Q: What does PBEsol on r2SCAN geometries give for the model's only O atom bonded to one Si and one Ti in the amorphous HfO2 in a stack of a-HfO2/a-SiO2 MIM structure (TiN(001) electrodes, added O dose of 1.7 × 10¹⁴ atoms/cm²) (remark: atoms' shifts narrowly missed their lab check; one small model of the interface; the shift's zero is unsure by a few tenths of an eV)?
A: The initial-state O 1s binding-energy shift (relative to the mean line 3 to 5.5 Å from the metal in the amorphous HfO2) is -0.88 eV.